Task: estimate the HSE06 result for Ca on Al's site next to Zn on Al's site in wurtzite AlN [P63mc] (charge +1, spin 3/2, about Cs symmetry, nucleus: Al with 4 N at 1.86 to 1.90 Å, 1.9 Å from the atom with the most spin, mean of 2 alike, the higher in isotropic coupling's size of 2 such) (remark: a state with opposed spins is lower; the ground state is unsure; the isotropic part lacks core polarization).
Answer: ²⁷Al isotropic hyperfine coupling constant -9.35 MHz and ²⁷Al anisotropic hyperfine constant b (A∥ = a + 2b) 0.30 MHz